Calculated properties

zinc(II) oxide, Ir_Zn defect, charge +1, spin 1, about Cs symmetry, nucleus: Zn with 4 O at 1.96 to 1.99 Å, 3.19 Å from the atom with the most spin, mean of 2 alike by HSE06 (remark: the isotropic part lacks core polarization) -> principal ⁶⁷Zn hyperfine value (smallest in size) -1.98 MHz, principal ⁶⁷Zn hyperfine value (middle in size) -2.12 MHz, principal ⁶⁷Zn hyperfine value (largest in size) -3.13 MHz
HfSiO4 in I41/amd, P on Si's site next to Y on Hf's site, charge -1, spin 1/2, about C1 symmetry, nucleus: O with 1 P at 1.61 Å and 2 Hf at 2.19 to 2.30 Å, 1.61 Å from the atom with the most spin by PBEsol on HSE06 geometries (remark: this charge is never the stable one) -> isotropic ¹⁷O hyperfine coupling a -30.3 MHz, axial ¹⁷O hyperfine coupling b (A∥ = a + 2b) -5.38 MHz, quadrupole coupling eQVzz/h of ¹⁷O -5.39 MHz, net spin on the atom (in its Voronoi cell) 0.038 electrons
entrance-channel complex of the gas-phase NbI5 + Al(C2H5)3 → Nb(C2H5)I4 + Al(C2H5)2I exchange reaction, 2S+1 = 1 by ωB97X-D3(BJ) -> entropy at 298 K and 1 bar relative to the separated reactants -194.9 J/(mol K), total Hirshfeld charge on the first reactant's atoms 0.24 e
YAG (yttrium aluminum garnet), Ce_Y defect by r2SCAN (remark: the spin is unsure) -> unpaired electrons (charge +1) 0.0, unpaired electrons (charge 0) 1, unpaired electrons (charge -1) 2, local moment on the Ce atom (charge 0, in its PAW sphere) 0.94 μB, local moment on the Ce atom (charge -1, in its PAW sphere) 1.06 μB
non-polar orthorhombic (Pbcn) HfO2 with Al on 6.25% of the cation sites and Mo on 3.12% of the cation sites, stress-free, one quasi-random Hf29Al2MoO64 cell by LDA (remark: not checked against measurements) -> shortest edge of the pseudocubic cell 4.854 Å, middle edge of the pseudocubic cell 5.104 Å, longest edge of the pseudocubic cell 5.589 Å
amorphous In-Ga mixed oxide with a molar In-to-Ga ratio of 1:1, O atom (bonded to 4 In; 3.12 Å from the defect) at an O vacancy holding one H (charge +1; as H on metal; the missing O was bonded to 2 In and 1 Ga; nearest metals Ga at 1.7 Å, In at 2.2 Å, In at 2.3 Å, In at 3.6 Å and In at 3.7 Å) by HSE06 on r2SCAN geometries (remark: such values missed their lab check; a learned potential made the glass) -> quadrupole coupling C_Q of ¹⁷O -1.93 MHz
additional O atom in a-TaB2, averaged over supercells, no ZPE correction by PBEsol on rescaled r2SCAN geometries (remark: not checked against measurements; a saddle's energy may be too low, if the glass itself settled; one hop may have a higher saddle; an unconverged hop may be higher; for H in metallic glasses such barriers are mostly above the measured ones; a learned potential made the glass) -> activation energy of permeation (per atom, from triplet O2 gas) 0.58 eV
one B atom on free-standing monolayer 1H-WS2 with two S vacancies, one in each face and as close as they can be, at the transition state for passing through by r2SCAN+rVV10 (remark: bonds of the sheet break open) -> harmonic wavenumber of the guest with the sheet held still (highest mode) 862 cm-1, harmonic wavenumber of the guest with the sheet held still (2nd highest mode) 779 cm-1, harmonic wavenumber of the guest with the sheet held still (3rd highest mode, negative if imaginary) -358 cm-1